Calculated properties

When interstitial P in BeSnP2 [I-42d] is calculated with r2SCAN with HSE06 band edges, the (1-/1+) charge transition level above the VBM is 1.20 eV and the (1-/1+) charge transition level below the CBM is 0.44 eV.

When interstitial H in 2H-AgCoO2 [P63/mmc] is calculated with HSE06, the (0/1+) charge transition level above the VBM is 2.54 eV and the (0/1+) charge transition level below the CBM is 0.22 eV.

When Mg on Al's site in monoclinic AlNbO4 [C2/m] is calculated with r2SCAN with HSE06 band edges, the (1-/0) charge transition level above the VBM is 1.03 eV and the (1-/0) charge transition level below the CBM is 4.09 eV.

We ran r2SCAN with HSE06 band edges on C on N's site in Zr3N4 [Pnma] (site 4c at 0.36 0.25 0.48) and found that its (1-/3+) charge transition level above the VBM is 0.49 eV and its (1-/3+) charge transition level below the CBM is 1.49 eV.

When an oxygen self-interstitial (O_{i}) in hexagonal lanthanum oxide [P-3m1, #164] is calculated with HSE06, the (2-/0) charge transition level above the VBM is 2.29 eV and the (2-/0) charge transition level below the CBM is 3.01 eV.

We ran DD-RSH-CAM on I vacancy in alpha-BeI2 [Ibam] and found that its (0/1+) charge transition level above the VBM is 3.23 eV, its (0/1+) charge transition level below the CBM is 2.65 eV, its (1-/0) charge transition level above the VBM is 4.10 eV and its (1-/0) charge transition level below the CBM is 1.79 eV.

We ran HSE06 on N on O's site in Ba3MgSb2O9 [P63/mmc] (site 6h at 0.52 0.04 0.25) and found that its (0/1+) charge transition level above the VBM is 0.86 eV, its (0/1+) charge transition level below the CBM is 3.96 eV, its (1-/0) charge transition level above the VBM is 2.03 eV and its (1-/0) charge transition level below the CBM is 2.79 eV.

When antisite cadmium on the sulfur sublattice (Cd_{S}) in ordered Mg0.25Cd0.75S [P-43m, #215] is calculated with HSE06, the (1+/2+) charge transition level above the VBM is 2.04 eV, the (1+/2+) charge transition level below the CBM is 0.66 eV, the (0/1+) charge transition level above the VBM is 2.07 eV and the (0/1+) charge transition level below the CBM is 0.63 eV.

We ran r2SCAN with HSE06 band edges on chromium substituting for gallium (Cr_{Ga}) in ordered Ga1.75Al0.25O3 [P-1, #2] (site 2i at 0.09 0.09 0.7) and found that its (2+/3+) charge transition level above the VBM is 0.58 eV, its (2+/3+) charge transition level below the CBM is 3.80 eV, its (1+/2+) charge transition level above the VBM is 1.36 eV, its (1+/2+) charge transition level below the CBM is 3.02 eV, its (0/1+) charge transition level above the VBM is 3.03 eV and its (0/1+) charge transition level below the CBM is 1.35 eV.

When a vacancy on the fluorine sublattice (V_{F}) in Ag2Zr(SeO3)2F2 [Cmce, #64] (site 8f at 0 0.15 0.39) is calculated with HSE06, the (1-/1+) charge transition level above the VBM is 2.65 eV and the (1-/1+) charge transition level below the CBM is 1.11 eV.

When Si on As's site in Ba3(AsO4)2 [R-3m] is calculated with HSE06, the (1-/0) charge transition level above the VBM is 1.42 eV and the (1-/0) charge transition level below the CBM is 4.86 eV.

We ran r2SCAN+rVV10 with HSE06 band edges on fluorine substituting for selenium (F_{Se}) in bismuth oxyselenide (Bi2O2Se) [C2/c, #15] and found that its (0/1+) charge transition level above the VBM is 1.61 eV and its (0/1+) charge transition level below the CBM is 0.00 eV.